DFT results

amorphous form of InGaZnO4, O atom (of a hydroxyl; neighbours Ga at 1.89 Å (which has 5 O), In at 2.08 Å (5 O); H at 1.013 Å; 1.01 Å from the defect) at interstitial H (charge +1; as a hydroxyl; nearest metals Ga at 2.5 Å, In at 2.6 Å, In at 2.7 Å, In at 2.9 Å and Ga at 2.9 Å), broadening of 1 eV, energy axis shifted so the ZnO peak matches experiment | LAK with a full core hole on r2SCAN geometries (remark: such values missed their lab check; a learned potential made the glass; includes a lasting rearrangement of the glass) | O K-edge absorption onset at a cross section of 0.25 Mb 532.77 eV | centroid energy of the O K-edge absorption spectrum between 528 and 548 eV 539.87 eV | E_peak (O K-edge XAS, peak 1 of 3) 535.5 eV | O K-edge photoabsorption peak location (no. 2 of 3) 540.0 eV | energy position of peak 3 of 3 in the O K-edge absorption spectrum 545.6 eV